Simulation summary

* ZrIn3Y3Te8 (R-3m, rhombohedral): hybrid DFT (HSE06) (remark: doubtful: it includes the strain energy of another functional's geometry) enthalpy of formation -1.1 eV/atom
* V10ZrHf (C2/m, monoclinic), biaxial ε_∥ = -1.6%, (001) plane: DFT (r2SCAN) unit-cell edge length a 8.843 angstrom, cell parameter along the b axis 6.068 angstrom, lattice constant c 6.919 angstrom, density 7.355 g/cc, mean nearest-neighbor separation 2.532 angstrom, minimum first-shell coordination distance d_min of Zr 2.681 angstrom